DFT results

## GeTe (space group Pnma)
r2SCAN+rVV10 with independent particles and G0W0's gap, where absorption reaches 1 per μm results
remark: by direct transitions alone, 0.65 eV above the indirect gap
photon energy at which absorption reaches 1 per μm: 1.32 eV